[r2SCAN meta-GGA] IrCoVSi₃ in R3m, 1 + 1 superlattice: formation energy = -0.48 eV per atom